Task: estimate the r²SCAN result for BaMgSn3 (#119).
Answer: density of states at the Fermi level 0.25 per eV per atom

Q: What does r²SCAN give for LaCuSnS3 (Pnma)?
A: The principal EFG component V_zz at the La site is -6.29 ×10²¹ V/m², the asymmetry parameter of the electric field gradient at La is 0.92, the absolute value of the nuclear quadrupole coupling constant of lanthanum is 31.3 MHz, the max. NQR freq. (La) is 6.11 MHz, the principal EFG component V_zz at the Cu site is -2.02 ×10²¹ V/m² and the asymmetry parameter of the electric field gradient at Cu is 0.06.